Calculated properties

Q: What does r²SCAN+rVV10 give for the 119Sn Mössbauer spectrum of Cs2SnPoSe2 [C2/m]?
A: The Sn isomer shift δ (vs. CaSnO3 or SnO2) is 1.70 mm/s, the nuclear quadrupole splitting of Sn is 1.22 mm/s, the tin electric field gradient (Vzz) is -13.5 ×10²¹ V/m² and the asymmetry parameter η of the Sn EFG tensor is 0.74.

Task: estimate the r²SCAN result for ZrRh6Ge3P [P-6m2, No. 187] (remark: metallic, and in good metals electrons carry most of the heat).
Answer: bulk/shear modulus ratio 2.56, longitudinal speed of sound 5.81 km/s, S-wave velocity VS 2.94 km/s, mean acoustic wave velocity 3.30 km/s, Debye temperature 401 K and κ_min 1.1 W m-1 K-1

Task: estimate the r²SCAN result for FeNiRhPd [Pmmm, No. 47].
Answer: bulk modulus B 205 GPa

Q: What does r²SCAN give for Sc3MgZn4 [I4/mmm, No. 139]?
A: The magnesium electric field gradient (Vzz) is 0.23 ×10²¹ V/m², the asymmetry parameter η of the Mg EFG tensor is 0.00, the unsigned quadrupole coupling constant (QCC) of Mg is 1.12 MHz, the position of the highest-frequency peak in the magnesium NQR spectrum is 0.336 MHz, the zinc electric field gradient (Vzz) is 1.61 ×10²¹ V/m² and the asymmetry parameter η of the Zn EFG tensor is 0.23.

Task: estimate the r²SCAN result for Mg2NiIn3 [Cmcm, No. 63].
Answer: imaginary part of the dielectric constant due to interband transitions at 3 eV 14 and imaginary part of the dielectric constant due to interband transitions at 5 eV 3.4

Q: What does r²SCAN give for ScRu2P2 [I4/mmm, No. 139]?
A: The elastic stiffness constant C11 is 351 GPa, the elastic stiffness constant C12 is 146 GPa, the elastic stiffness constant C13 is 116 GPa, the elastic stiffness constant C33 is 334 GPa, the elastic stiffness constant C44 is 76.6 GPa and the elastic stiffness constant C66 is 155 GPa.

Q: What does r²SCAN give for Fe3Ir [P4/mmm, No. 123]?
A: The cell volume per atom is 12.7 A^3/atom.

Q: What does r²SCAN give for MgMnFe2C [P4/mmm, No. 123]?
A: The mean atoms-in-molecules (AIM) charge on Mg is 1.54 e, the mean atoms-in-molecules (AIM) charge on Mn is 0.23 e, the mean atoms-in-molecules (AIM) charge on Fe is -0.04 e and the mean atoms-in-molecules (AIM) charge on C is -1.68 e.

Q: What does r²SCAN shifted to the HSE06 gap give for Cd2PaVO6 [R3]?
A: The calculated onset–gap separation (E_onset − E_gap) is 0.57 eV, the energy at which direct absorption first reaches 10 per micrometre is 2.80 eV, the absorption coefficient at 589 nm from direct transitions is 0.00 per μm and the η_max of an ideal 0.5 μm thick solar cell (direct transitions only) is 6.4 %.

Q: What does r²SCAN give for KRhPaS3 [Cmcm, No. 63]?
A: The absorption cross section per particle volume (C_abs/V) for a small sphere immersed in water, 400 to 700 nm is 12 μm²/μm³ and the absorption cross section per particle volume (C_abs/V) for a small sphere immersed in water, 700 to 1350 nm is 4.9 μm²/μm³.

Task: estimate the r²SCAN result for BaSrCa2Pd [P4/mmm, No. 123].
Answer: imaginary part of the dielectric constant due to interband transitions at 0.5 eV 40, imaginary part of the dielectric constant due to interband transitions at 0.75 eV 29, imaginary part of the dielectric constant due to interband transitions at 1 eV 23, imaginary part of the dielectric constant due to interband transitions at 1.25 eV 20, imaginary part of the dielectric constant due to interband transitions at 1.5 eV 13 and imaginary part of the dielectric constant due to interband transitions at 2 eV 7.7

Task: estimate the r²SCAN result for Ca3PtSn5 [P-62m, No. 189].
Answer: imaginary part of the dielectric constant due to interband transitions at 3 eV 11 and imaginary part of the dielectric constant due to interband transitions at 5 eV 6.5

Q: What does r²SCAN give for Pd4AgSb [C2/m, No. 12]?
A: The absorption cross section per particle volume (C_abs/V) for a small sphere immersed in water, 400 to 700 nm is 21 μm²/μm³ and the absorption cross section per particle volume (C_abs/V) for a small sphere immersed in water, 700 to 1350 nm is 4.7 μm²/μm³.

Q: What does r²SCAN+rVV10 give for SnGe2As4 [P-42m]?
A: The modulus of rigidity is 30.5 GPa, the E is 76.7 GPa, the Poisson's coefficient ν is 0.26, the mass density is 5.44 g/cm³, the B is 52.9 GPa and the A^U is 0.49.

Q: What does r²SCAN give for Gd2Sc2Ga2O [I4/mmm, No. 139]?
A: The calculated VBM–CBM gap is 0.00 eV.

Q: What does r²SCAN+rVV10 shifted to the HSE06 gap give for Bi6SnSe10 [R-3m, No. 166]?
A: The static refractive index n(0) is 4.24, the ε∞ is 18.0, the index of refraction at 589 nm is 5.59, the birefringence Δn at long wavelengths is 0.184, the birefringence at 589 nm is 0.883 and the energy at which direct absorption first reaches 1 per micrometre is 1.16 eV.